First-principles data

GGA-PBEsol predicts that SrY2Al9 [R-3m, No. 166] has a volume of 19.9 Å³ per atom.

MACE-MPA-0 (machine-learned potential) gives HfNbO4 [I-4m2, No. 119] an energy of formation of -3.11 eV per atom.

GGA-PBEsol predicts that MgCu2S2 [P-3m1, No. 164] has a volume of 15.1 Å³ per atom.

SevenNet-l3i5 (machine-learned potential) predicts that Cs2AuPbF6 [Fm-3m, No. 225] (remark: without LO-TO splitting) has a top optical phonon of 380 cm⁻¹.

PET-OMat-S (machine-learned potential) predicts that LiCd2GaS4 [I-42m, No. 121] has a lowest optical phonon at the zone centre (negative if imaginary) of 65.86 cm⁻¹.

SevenNet-l3i5 (machine-learned potential) gives Fe8Co3Ni [C2/m, No. 12] an elastic Debye temperature of 470.8 K.

GGA-PBEsol gives Zr3PtNi2Zn3 [P-62m] a density of states within about 0.2 eV of the Fermi level of 0.714 states/eV per atom.

vdW-DF gives TiIr2 [Cmmm, No. 65] an energy of formation of -0.80 eV per atom.

GGA-PBEsol predicts that Sn2GeSi [C2, No. 5] (+2.4% axial strain along [100] at fixed cross-section) has a density of states within about 0.2 eV of the Fermi level of 0.029 states/eV per atom, an energy relative to the unstrained cell of 5.111 meV/atom and a uniaxial stress, positive in tension of 2.422 GPa.

r²SCAN gives hcp nickel (remark: doubtful) a mean Fermi velocity of 2.548 10⁵ m/s.

r²SCAN+rVV10 predicts that silver tantalate (AgTaO3) [R-3c, No. 167] has a calculated smallest direct gap of 2.384 eV.

GGA-PBEsol gives Cs2NiF5 [P4/mmm, No. 123] (-3.6% axial strain along [001] at fixed cross-section) a highest zone-centre vibration of the computed cell of 564.7 cm⁻¹, a largest spin moment on one atom of 0.565 μB, an energy relative to the unstrained cell of 7.162 meV/atom and a uniaxial stress, positive in tension of -3.323 GPa.

GGA-PBEsol gives Ga2Al5As2Sb5 [R3m] a volume of 27.1 Å³ per atom.

r²SCAN predicts that BaSrCa2O2Te2 [P3m1] (+3.6% biaxial strain in the (0001) plane) has a volume of 30.6 Å³ per atom.

GGA-PBEsol gives Pd2Ni3Sn2 [R-3m, No. 166] an energy of formation of -0.27 eV per atom.

DD-RSH-CAM predicts that CaReF6 [R-3, No. 148] has a calculated band gap of 8.58 eV.

GGA-PBEsol gives BaNiO3 [P63mc] (+3% uniaxial strain along [11-20], other dimensions held) a mean distance to the nearest neighbour of 2.053 Å, a shortest distance from Ba to its first shell of neighbours of 2.789 Å and a longest distance from Ba to its first shell of neighbours of 3.605 Å.

r²SCAN gives SrMg2PtPb [Fmm2] a lattice constant a of 6.368 Å, a lattice constant b of 6.365 Å, a lattice constant c of 12.45 Å, a density of 7.087 g/cm³, a mean distance to the nearest neighbour of 2.861 Å and a mean distance from Pb to its 5 nearest neighbours of 2.957 Å.

GGA-PBEsol predicts that Na2La2Se3S [Cm, No. 8] has a calculated band gap of 2.14 eV.

DD-r²SCANH gives Sc2AlGaN4 [C2/m, No. 12] (+1.2% (001) biaxial strain) a calculated smallest direct gap of 2.893 eV.

HSE predicts that Hf3C2 [P-3m1, No. 164] has a calculated band gap of 0.00 eV.

GGA-PBEsol predicts that CaMg5Se6 [Cm, No. 8] has a mean electron mass of 0.20 electron masses.

HSE predicts that SrNiRuGe2 [I-4m2, No. 119] (+1.5% (001) biaxial strain) has a density of states within about 0.2 eV of the Fermi level of 0.257 states/eV per atom, an energy relative to the unstrained cell of 5.017 meV/atom and a mean in-plane stress, positive in tension of 2.801 GPa.

HSE06+D3 predicts that osmium(VIII) oxide (OsO4) [I-42m, No. 121] has a lattice constant a of 4.678 Å, a lattice constant c of 8.099 Å and a density of 4.763 g/cm³. Experiment gives OsO4 (monoclinic, C2/c) a density of 4.91 g/cm³.